DFT results

## TmAgSi (P6̄2m), free carriers (electrons)
r2SCAN + SOC results
remark: The undoped crystal's own electrons and holes change the coefficient by 10 μV/K or more up to 10²⁰ per cm³ at 300 K, up to 10²¹ at 600 K and up to 10²¹ at 900 K, and the second set's often at heavier doping and lower temperature too. Those values hang on the overlap, and on giving electrons and holes the same relaxation time. r2SCAN can close a real gap. In the DFT code and without spin-orbit coupling, HSE06 gives these bands no gap
maximum S²σ/τ at 300 K: 1.7 ×10¹⁰ W/(m K² s)
maximum S²σ/τ at 600 K: 4.4 ×10¹⁰ W/(m K² s)
maximum S²σ/τ at 900 K: 7.1 ×10¹⁰ W/(m K² s)

## MgTe (F4̄3m)
r2SCAN+rVV10 results
remark: without LO-TO splitting
highest-frequency Γ mode without LO–TO splitting: 242 1/cm
expt.: MgTe (phase not stated): zone-centre TO phonon 235 cm⁻¹ (300 K, Raman spectroscopy)